r²SCAN+rVV10 gives HfGeTe in P4/nmm a formation energy of -0.8 eV atom⁻¹. r²SCAN predicts that PtSn4 in Ccce has a formation energy of -0.2 eV atom⁻¹. r²SCAN gives Ba8SnO6 in I4/mmm a theoretical electronic band gap of 0.0 eV. HSE06 predicts that CaGaSnN3 in Cc has a formation energy of -0.4 eV atom⁻¹. r²SCAN gives Ca7Zn8Os(CO3)16 in R-3 a formation energy of -1.9 eV atom⁻¹. r²SCAN predicts that Mn2SnO6 in Pbcn has a mean atomic volume of 10 Å³ per atom. HSE06 gives BeAl2Si2C4 in P6_3/mmc a mean atomic volume of 10 Å³ per atom. r²SCAN+rVV10 predicts that the Y5Ge3(10-11) surface in P6_3/mcm has a workfunction of 3.1 eV. r²SCAN predicts that dicobalt germanide in Cmcm has a mass density of 9.01 g/cm^3, an energy of cohesion of 4.36 eV atom⁻¹ and a Fermi-level density of states of 0.574 per eV per atom. Measurements on Co2Ge (hexagonal, P63/mmc) find a density of 8.91 g/cm³. r²SCAN+rVV10 predicts that La2Pt2In in P4/mbm has a mean atomic volume of 24 Å³ per atom. r²SCAN predicts that the Li7Zn4GaN6(310) surface in C222 has an ionization potential of 3.6 eV. RPA, on RPBE's structures predicts that the HfSiAs(001) surface in P4/nmm (sites: 1) has a RPA adsorption energy of H of -0.30 eV. r²SCAN predicts that SrLaAlSiO6 in F-43m has a bulk modulus K of 217 GPa. r²SCAN predicts that the CuIn3P2S2(001) surface in P-4m2 has an ionization potential of 6.3 eV. r²SCAN+rVV10 predicts that the cadmium hydroxyfluoride(010) surface in Pnma (against: Si) has a semi-local DFT ionization potential (IP) of 6.93 eV and an electron affinity E_ea calculated with a semilocal XC functional of 4.45 eV. r²SCAN predicts that Ti3Mo2Tc2 in I4/mmm has a mean atomic volume of 15 Å³ per atom. r²SCAN predicts that Er4Ir7Ge6 in Im-3m has a G of 109 GPa and a Young's modulus of elasticity of 271 GPa. r²SCAN predicts that the LaNi4Rh(221) surface in Cmmm has an E_surf of 1.8 J/m². r²SCAN predicts that the (011) surface of MgNi2Pt9Zn4 in Pmmm has an E_surf of 1.6 J/m². r²SCAN predicts that the Mg2PI(100) surface in Pna2_1 has an E_surf of 0.5 J/m². r²SCAN+rVV10 gives LiMg2CdAlS5 in Cc a net magnetization of 0.0 μ_B/atom. r²SCAN gives BaSrYCu4O8 in Amm2 a formation energy of -1.9 eV atom⁻¹. r²SCAN predicts that TaNi6Te2 in Cmmm has a G of 43 GPa and a Young's modulus of elasticity of 115 GPa. r²SCAN+rVV10 gives MnSn4O4(PO4)5 in P1 a G of 33 GPa and a Young's modulus of elasticity of 83 GPa.